Simulation summary

amorphous InGaZnO4 of low density (5.24 g/cm³), O atom (bonded to 2 In, 1 Ga and 1 Zn at 1.93 to 2.39 Å), defect-free, quenched sample 7 | HSE06 on r2SCAN geometries (remark: such values missed their lab check; a learned potential made the glass) | ¹⁷O quadrupole coupling C_Q (eQV_zz/h) 2.45 MHz